monoclinic Nb2YLaO8 (C2), neutral interstitial Y, 24 atoms/cell | PBE | calculated widest gap near the Fermi level: 2.403 eV | calculated gap between filled and empty levels: 0.000 eV
monoclinic ordered W0.5Mo0.5S1.25Se0.75 (Cm), In substitutional on Mo (next to 5 S and 1 Se), 1 out of 4 | PBEsol | calculated widest gap near the Fermi level: 0.376 eV | calculated gap between filled and empty levels: 0.000 eV
monoclinic PtHfS2Se2 (Pm), neutral antisite Pt on the Hf sublattice, 24 atoms/cell | LDA | calculated widest gap near the Fermi level: 0.569 eV | calculated gap between filled and empty levels: 0.569 eV
ThSb (thorium monoantimonide), thin (001)-oriented layer, thickness ≈ 13 Å, Bi substituted for the outermost Sb | PBEsol | work function: 3.78 eV